[LAK with a full core hole on r2SCAN geometries] amorphous form of InGaZnO4, O atom (neighbours Zn at 1.94 Å (which has 4 O), Zn at 1.95 Å (4 O), Zn at 2.06 Å (5 O), In at 2.51 Å (6 O); 3.32 Å from the defect) at an O vacancy (charge 0; the missing O was bonded to 2 In and 2 Zn; nearest metals In at 1.7 Å, Zn at 1.8 Å, In at 2.4 Å, Ga at 3.0 Å and Zn at 3.5 Å) (remark: such values missed their lab check; a learned potential made the glass; includes a lasting rearrangement of the glass): shift of the onset of the O K-edge absorption (relative to the same atom without the defect) = -0.63 eV, shift of the centroid of the O K-edge absorption (relative to the same atom without the defect) = -0.46 eV
[ωB97M-V//r2SCAN+rVV10] a-SiO2 with an OH site density of 4.1 sites/nm², reaction [C7H17NO2Si]H* + HfCl4 → [C7H17NO2Si]HfCl3* + HCl at a full inhibitor layer of (3-aminopropyl)triethoxysilane (bound by APTES + H* → SiC7H18NO2* + C2H6O; 1.4 per nm²), less one molecule per cell,, 1.45 nm² surface unit cell (remark: not checked against measurements; one patch of a glass that a learned potential made; the slab has a lower form): reaction energy (from the separated reactants to the adsorbed products) = 0.38 eV, reaction energy (from the separated reactants to the separated products) = 0.43 eV
[B2GP-PLYP-D3(BJ)//ωB97X-D3(BJ)] gas-phase dissociative electron attachment e⁻ + SiEtF3 → SiF3⁻ + C2H5 (remark: not checked against measurements): thermochemical threshold energy at 0 K = 1.78 eV
[PBEsol] bare AlN(10-10), band of the antisymmetric deformation of CH3 bonded to Al and Si (mixed with the antisymmetric deformation of CH3 bonded to Si; 2 modes per cell) at the reacting site after the step SiMe3(NMe2) → SiMe3* + NMe2*, 0.9 nm² supercell (remark: not checked against measurements; the product may have lower forms; rough, from few k-points): infrared intensity (per cell, summed over both in-plane directions) = 0.6 km/mol